- barium hexafluorostannate (BaSnF6) in R-3: GGA-PBE volume 23.2 Å³/atom